Simulation summary

gas-phase ion-pair formation e⁻ + iPr-fmd → (CH3)2CHNCH⁻ + NiPr⁺ (rearranged) + e⁻, parent molecule: the neutral radical of the N,N'-diisopropylformamidinato ligand
functional: r²SCAN-D4//ωB97X-D3(BJ)
remark: not checked against measurements
minimum energy thermochemically required for the reaction at 0 K: 9.41 eV